| Crystal | Symmetry | System | Method | Remark | Density of electronic states g(E) within roughly 0.4 eV on either side of the Fermi level [states/eV per atom] |
|---|---|---|---|---|---|
| Au3Li | Pm-3m | Pd substituting for Li, 12.5% Pd | DFT-LDA | doubtful | 0.282 |